Computed values

r2SCAN+rVV10 gives the etch step HF(g) → F (on 1 Ga) + H (on 1 Sb) (HF splitting its H-F bond, starting over Ga and Sb) on bare (110) surface of GaSb (1.58 nm² supercell) a scissile F–H bond length in the transition structure of 1.39 Å and a lower limit of the transition-state imaginary vibrational frequency of 809 1/cm.